Simulation summary

Q: What does DFT-PBEsol give for half-Heusler TiPtGe (F-43m) (-1% biaxial strain in the (111) plane)?
A: The computed band gap is 0.85 eV.

Task: estimate the HSE06@PBE result for Al3P2As (P3m1).
Answer: computed band gap 2.06 eV